We ran LDA on Hf0.5Zr0.5O2:Ce (Pca2₁, Ce on 6.25% of cation sites) ((001) layer under equibiaxial strain of -3%, one Hf15Zr15Ce2O64 special quasi-random cell, domain-wall-free switching through Pbcm with oxygen displaced across the cation layers) (remark: the same calculation in r2SCAN+rVV10 missed its lab check; real films switch at far lower fields) and found that its ideal coercive field from the steepest point of the switching energy profile, forward is 25.2 MV/cm and its intrinsic coercive field from max. dE/dP along the path, backward switching is 20.6 MV/cm. When the gas-phase dissociation BCl(NEtMe)⁻ → B(NEtMe) + Cl⁻ is calculated with ωB97M-V//ωB97X-D3(BJ) (remark: not checked against measurements), the dissociation energy at 0 K is 0.72 eV.